Computed values

[BEEF-vdW] InPd₄Mn₃ (I4/mmm, No. 139), under 4 GPa pressure (remark: not the ground state; doubtful: it relaxed to a cell whose proportions differ from the given one's by over 8%): volume = 15.8 Å³ per atom